compound	case	method	remark	isotropic hyperfine parameter a for zirconium-91 [MHz]
monoclinic ZrO<sub>2</sub>	Ta-Hf pair (TaZr–HfZr), charge 0, spin 1/2, about C1 symmetry, nucleus: Zr with 7 O at 2.05 to 2.29 Å, 3.44 Å from the atom with the most spin	r²SCAN on HSE06 geometries	hardly checked against measurements for such a metal; the isotropic part is numerically unsure by about 3 MHz; the isotropic part lacks core polarization; in a test radical the isotropic part was over 25% off the all-electron value	-10.7